DFT results

Sn5O6 (100) surface (No. 14), outermost layer Sn, subsurface O, O, Sn and O and, on the other side, outermost layer Sn, subsurface O and O; r2SCAN+rVV10; mean surface excess energy per unit area 0.22 J m⁻²; work of cleavage 27.0 meV/Å^2; mean tensile surface stress averaged over in-plane directions -0.1 N/m
monoclinic HfO2, Sc_{Hf}-Lu_{Hf} pair; DFT-HSE06 (remark: the host may rearrange around Lu_Hf–Sc_Hf(+2); the host may rearrange around Sc_Hf(+1)); pair binding energy (Lu_{Hf} (q = +1) + Sc_{Hf} (q = +1) -> (Lu_{Hf}-Sc_{Hf}) (q = +2), energy cost of separating the pair) 0.91 eV
CsV(SO4)2 (P-3), (10-10) surface, ending in O over SO, from the bulk band edges; DFT-HSE06; ionization energy 7.76 eV
HfxZr1−xSiO4 (x = 0.5) (No. 141), random solid solution; DFT-HSE06; band gap from the valence band maximum to the conduction band edge near k = (0.53, 0.43, 0.47) 6.63 eV; band gap from the valence band maximum to the conduction band edge near k = (0.3, 0.3, 0.37) 6.73 eV; band gap from the valence band maximum to the conduction band edge near k = (0, 0, 0.16) 6.94 eV
2H-WSe2, v_{W}-v_{W} pair; DFT-HSE06 (remark: v_W–v_W(-3) may not be converged); pair binding energy (EF at the CBM, energy cost of separating the pair) 1.04 eV
double perovskite LiLa2SbO6 (010) surface, outermost layer O, subsurface O and La, from the bulk band edges; DFT-r2SCAN; ionization energy 6.54 eV
wurtzite AlN (P63mc), Ge on Al's site next to Si on Al's site; DFT-r2SCAN; metastable trap level Et − Ev (+1/+2) 3.73 eV; metastable trap level Et − Ev (0/+1) 3.22 eV; metastable trap level Et − Ev (-1/0) 4.80 eV; metastable trap level Et − Ev (-2/-1) 4.81 eV
ordered Mg0.25Cd0.75S (100) surface (No. 215), outermost layer half a plane of Cd, subsurface 2 S; r2SCAN+rVV10; average surface stress (fxx + fyy)/2 (positive in tension) -0.2 N/m
CsCu3S2 (10-13) surface (No. 164), outermost layer half a plane of CsCu2, subsurface S, from the bulk band edges; DFT-HSE06; CBM depth below vacuum 2.61 eV
TiSn3O8 (No. 71), Al_{Ti} center; DD-RSH-CAM (remark: further charges may be stable); ZPL position for electron capture by a center of charge 0 3.28 eV; reorganisation energy λ for electron capture by a centre of charge 0 1.46 eV; ⟨ħω⟩ (e⁻ capture, initial q = 0) 53 meV; S (Huang–Rhys, lower bound) for e⁻ capture at q = 0 27.3; classical ΔEb for nonradiative electron capture at charge 0 0.57 eV; photoluminescence peak energy for radiative recombination of a conduction-band electron with the defect in charge state 0 1.82 eV
AgInTeSe (No. 9), Ag_{In} center; DFT-HSE06; trap level Et − Ev (-2/-1) 0.71 eV; trap depth Ec − Et (-2/-1) 0.21 eV
Te3SeO8 (No. 2), neutral v_{Se} center, Se-rich; r2SCAN+rVV10; formation energy 3.69 eV
schafarzikite-type MgSb2O4, Al_{Mg} center; r2SCAN with HSE06 band edges; trap level Et − Ev (0/+1) 3.27 eV; trap depth Ec − Et (0/+1) 0.15 eV
C5H6N3NaO7 (101) surface (No. 11), outermost layer Na, subsurface H2N, from the bulk band edges; DFT-HSE06; CBM depth below vacuum 3.85 eV
Cd0.886Mg0.114Se (P63mc), random alloy; r2SCAN+rVV10; cell volume per atom 28.1 A^3/atom
Rb2Hg3S4 (No. 72), S_{i} center, in the growth that favours it most; r2SCAN+rVV10 with HSE06 band edges; E_form (EF at midgap) 0.84 eV
Ca2Zr3O8 (No. 12), Li_{Ca} center, in the growth that favours it most; r2SCAN with HSE06 band edges (remark: further charges may be stable); E_f(q = +1, EF = E_VBM) 2.75 eV; E_f(q = 0, EF = E_VBM) 2.37 eV; E_f(q = -1, EF = E_VBM) 3.58 eV
ErZn12 (100) surface (No. 139), outermost layer half a plane of Zn, subsurface Zn and 4 Zn; DFT-r2SCAN; work function φ 4.41 eV
Ba3Sb2S7 (No. 15), v_{Ba} center, site 8f at 0.13 0.26 0.44, in the growth that favours it most; r2SCAN+rVV10 with HSE06 band edges (remark: further charges may be stable); E_f(q = +3, EF = E_VBM) 0.47 eV; E_f(q = 0, EF = E_VBM) 1.92 eV; E_f(q = -1, EF = E_VBM) 3.18 eV; E_f(q = -2, EF = E_VBM) 4.26 eV
Mg2SeS (R-3m), interstitial Mg; r2SCAN with HSE06 band edges (remark: further charges may be stable); no. of unpaired e⁻ (charge +2) 0.00; no. of unpaired e⁻ (charge +1) 1
CaCu2O4 (No. 88), v_{O} center; r2SCAN with HSE06 band edges (remark: further charges may be stable); no. of unpaired e⁻ (charge +2) 0.00; no. of unpaired e⁻ (charge +1) 1; no. of unpaired e⁻ (charge 0) 0.00
Hf3O3N2 (010) surface (No. 8), outermost layer Hf3O3N2, subsurface Hf3O3N2; DFT-r2SCAN; perpendicular relaxation of the outermost nitrogen atoms away from the slab's central plane -0.01 Å
SrMg2Sb2 (No. 164), Mg_{Sr} center, in the growth that favours it most; r2SCAN+rVV10 with HSE06 band edges; E_f(q = 0, EF = E_VBM) 0.41 eV
La4Ti5Si4O22 (010) surface (No. 12), outermost layer half a plane of Ti2O12, subsurface La4Ti3Si4O10; r2SCAN+U; E_surf 1.52 J m⁻²